Calculations on a neutral boron vacancy (site 1 of 3) in YB<sub>4</sub> in P4/mbm (40-site supercell, μ_Y at the Y-rich limit) with PET-OMat-S (machine-learned potential) yield an E<sub>f</sub> of 1.7 eV. With SevenNet-l3i5 (machine-learned potential), we obtain for a neutral zinc vacancy (site 1 of 2) in ZnMgO<sub>2</sub> in C2/m (supercell size: 24 atoms, reference: pure elements) an E<sub>f</sub> of 4.0 eV.